DFT results

Calculations on monoclinic titanium pyroarsenate in C2/c, #15 with r2SCAN meta-GGA yield an elastic constant C46 of 18.6 GPa. Calculations on monoclinic Nb3WSe8 in Cm, #8 with r2SCAN+rVV10 yield an elastic constant C44 of 55.0 GPa, an elastic constant C55 of 15.4 GPa, an elastic constant C66 of 14.8 GPa, an elastic constant C15 of 1.2 GPa, an elastic constant C25 of -8.9 GPa and an elastic constant C35 of -15.5 GPa. With r2SCAN+rVV10, we obtain for monoclinic C14H14N2Na2O5 in Pc, #7 an elastic constant C44 of 11.7 GPa, an elastic constant C55 of 7.9 GPa, an elastic constant C66 of 11.8 GPa, an elastic constant C15 of 6.9 GPa, an elastic constant C25 of -1.0 GPa and an elastic constant C35 of 0.5 GPa. Calculations on monoclinic La2Mg3Zn2 in C2/m, #12 with r2SCAN meta-GGA yield an elastic constant C11 of 59.4 GPa, an elastic constant C12 of 42.6 GPa, an elastic constant C13 of 25.6 GPa, an elastic constant C22 of 75.5 GPa, an elastic constant C23 of 19.3 GPa and an elastic constant C33 of 90.6 GPa. With r2SCAN meta-GGA, we obtain for AuZnIn2 in Amm2 an elastic constant C11 of 86.9 GPa, an elastic constant C12 of 52.5 GPa, an elastic constant C13 of 67.1 GPa, an elastic constant C22 of 70.1 GPa, an elastic constant C23 of 59.2 GPa and an elastic constant C33 of 123 GPa. With r2SCAN meta-GGA, we obtain for orthorhombic ordered ZnSn0.5Ge0.5N2 in Pmn21, #31 an elastic constant C44 of 69.6 GPa, an elastic constant C55 of 71.7 GPa and an elastic constant C66 of 81.8 GPa. Calculations on orthorhombic Ca2ScGaSe5 in Cmc21, #36 with r2SCAN meta-GGA yield an elastic constant C11 of 113 GPa, an elastic constant C12 of 24.5 GPa, an elastic constant C13 of 25.1 GPa, an elastic constant C22 of 71.9 GPa, an elastic constant C23 of 39.4 GPa and an elastic constant C33 of 66.4 GPa. Calculations on LaZrSe3 in Cmcm with r2SCAN+rVV10 yield an elastic constant C11 of 137 GPa, an elastic constant C12 of 56.8 GPa, an elastic constant C13 of 50.6 GPa, an elastic constant C22 of 101 GPa, an elastic constant C23 of 62.5 GPa and an elastic constant C33 of 156 GPa. Calculations on InGa4Al in C2/m with r2SCAN meta-GGA (remark: elastically unstable) yield an elastic constant C44 of 6.7 GPa, an elastic constant C55 of 19.1 GPa, an elastic constant C66 of 12.4 GPa, an elastic constant C15 of -14.2 GPa, an elastic constant C25 of 4.6 GPa and an elastic constant C35 of -2.5 GPa. With r2SCAN meta-GGA, we obtain for CaZn2Ga2 in I4/mmm an elastic constant C11 of 108 GPa, an elastic constant C12 of 21.7 GPa, an elastic constant C13 of 54.9 GPa, an elastic constant C33 of 104 GPa, an elastic constant C44 of 35.5 GPa and an elastic constant C66 of 35.7 GPa. Calculations on Sr2(Se2O5)(SeO3) in P-1 with r2SCAN meta-GGA yield an elastic constant C45 of 1.7 GPa, an elastic constant C46 of -7.1 GPa and an elastic constant C56 of -2.9 GPa. With r2SCAN+rVV10, we obtain for monoclinic C13H18N2OS in Cc, #9 an elastic constant C46 of -0.8 GPa.